Computed values

cubic As$_{2}$Ni
functional: LDA
crystallographic density D$_{x}$: 7.64 g/cc
ΔE vs. competing phases: 12 meV per atom
D(E$_{F}$): 0.25 per eV per atom
experiment: density = 7.24 g/cm³ (pyrite, 298 K)

LaNdO3 (R3c)
functional: r²SCAN
B$_{0}$: 115 GPa

monoclinic Fe$_{7}$O$_{16}$Si$_{4}$Zn (P2$_{1}$/c)
functional: r²SCAN+U
B$_{0}$: 139 GPa

tetragonal BaBeTe$_{2}$ (I$\bar{4}$2d), (102) surface plane
functional: r²SCAN+rVV10
surface energy σ: 0.44 J m-2

trigonal Al$_{2}$BaO$_{8}$Si$_{2}$ (P$\bar{3}$)
functional: DD-RSH-CAM with spin-orbit coupling
calculated bandgap difference (lowest direct − fundamental, DD-RSH-CAM): 0.18 eV

tetragonal B$_{2}$Co$_{5}$GeZr$_{2}$ (P4/mbm)
functional: r²SCAN
mean atomic volume: 11.5 Å³ per atom

monoclinic As$_{3}$LiO$_{8}$ (P2$_{1}$/c)
functional: r²SCAN+rVV10
crystallographic density D$_{x}$: 5.56 g/cc
ΔE vs. competing phases: 48 meV per atom
atomization energy per atom: 4.23 eV/atom

trigonal F$_{2}$Mn (P$\bar{3}$m1)
functional: r²SCAN+rVV10
E$_{f}$: -2.82 eV/atom
experiment: F2Mn (P42/mnm): formation enthalpy = -189 kcal/mol (298 K)

orthorhombic AsCs$_{3}$Se$_{3}$W (Pnma)
functional: r²SCAN
shear modulus: 5 GPa
E-modulus: 15 GPa

orthorhombic Cu$_{2}$Ga$_{2}$Pt$_{3}$ (Ibam), (130) surface plane
functional: r²SCAN
surface energy σ: 1.24 J m-2

rhombohedral LaNaO$_{6}$Ti$_{2}$ (R3)
functional: r²SCAN
calculated band-gap energy: 2.72 eV

cubic Os$_{2}$SiZr (Fm$\bar{3}$m), (221) surface plane
functional: r²SCAN
surface energy σ: 2.40 J m-2